Computed values

TaTi3Si4 (#47), Zr-on-Ti substitution (site 2 of 3), substitution level 1/12
functional: GGA-PBEsol
density of electronic states g(E) within roughly 0.4 eV on either side of the Fermi level: 0.586 states/eV per atom

A15 Mo3Ga, Ge-on-Ga substitution, substitution level 1/8
functional: GGA-PBEsol
density of electronic states g(E) within roughly 0.4 eV on either side of the Fermi level: 0.457 states/eV per atom

Ta2MoWS8, two-dimensional (2D) nanosheet
functional: optB88-vdW
density of electronic states g(E) within roughly 0.4 eV on either side of the Fermi level: 0.406 states/eV per atom
mixing energy relative to isostructural TaWS4 and TaMoS4 sheets: -0.889 meV atom⁻¹

W3PdGe2Si3 (Fmm2)
functional: GGA-PBE
density of electronic states g(E) within roughly 0.4 eV on either side of the Fermi level: 0.539 states/eV per atom

NiAs-type CrTe (#194)
functional: GGA-PBEsol
density of electronic states g(E) within roughly 0.4 eV on either side of the Fermi level: 0.685 states/eV per atom
near-EF spin polarization: 32.31 %
maximum site-projected spin moment: 3.189 Bohr magnetons
measured: ordered moment = 2.45 μB (NiAs type, for Cr)

hcp Re (#194)
functional: GGA-PBEsol
density of electronic states g(E) within roughly 0.4 eV on either side of the Fermi level: 0.825 states/eV per atom

Sc5Cl8 (C2/m)
functional: PBE+D3(BJ)
remark: doubtful
density of electronic states g(E) within roughly 0.4 eV on either side of the Fermi level: 0.362 states/eV per atom

PbSiGe2 (#156), neutral Ge vacancy (next to 1 Pb and 3 Si), supercell of 32 atoms
functional: LAK
density of electronic states g(E) within roughly 0.4 eV on either side of the Fermi level: 0.259 states/eV per atom

Li (#229)
functional: r2SCAN+D3(BJ)
density of electronic states g(E) within roughly 0.4 eV on either side of the Fermi level: 0.444 states/eV per atom
arithmetic mean of the Voigt and Reuss shear moduli: 4.31 GPa
VRH Young's modulus: 11.73 GPa
elastic constant C11: 15.01 GPa
elastic constant C12: 13.56 GPa
elastic constant C44: 11.11 GPa
measured: shear modulus = 4.22 GPa, Young's modulus = 11.47 GPa, C11 = 13.5 GPa (cubic, single crystal, 298 K, adiabatic), C12 = 11.4 GPa (bcc, 298 K), C44 = 10.8 GPa (bcc, single crystal, 78 K, adiabatic)

Cd3SSe2 (#164), In-on-Cd substitution (next to 6 Se), substitution level 1/12
functional: GGA-PBEsol
density of electronic states g(E) within roughly 0.4 eV on either side of the Fermi level: 0.090 states/eV per atom

K2PtCl6-type Rb2WCl6, neutral W vacancy, supercell of 36 atoms
functional: GGA-PBEsol
remark: doubtful
density of electronic states g(E) within roughly 0.4 eV on either side of the Fermi level: 0.446 states/eV per atom

TaS2 (R-3m), neutral O interstitial, 24-atom cell
functional: vdW-DF-C09
density of electronic states g(E) within roughly 0.4 eV on either side of the Fermi level: 0.417 states/eV per atom

PdTeSe (#14)
functional: r²SCAN
density of electronic states g(E) within roughly 0.4 eV on either side of the Fermi level: 0.542 states/eV per atom

NiSe (R3m), neutral Se-on-Ni antisite, 30-atom cell
functional: LAK
density of electronic states g(E) within roughly 0.4 eV on either side of the Fermi level: 0.531 states/eV per atom

ordered Si0.5Ge0.25Sn0.25 (#156), Sb-on-Sn substitution (site 2 of 2), substitution level 1/8
functional: GGA-PBE
density of electronic states g(E) within roughly 0.4 eV on either side of the Fermi level: 0.134 states/eV per atom

ScTaInC (#187), Pb-on-In substitution (next to 6 In and 6 Sc), dopant: Pb, 25%
functional: GGA-PBE
density of electronic states g(E) within roughly 0.4 eV on either side of the Fermi level: 0.338 states/eV per atom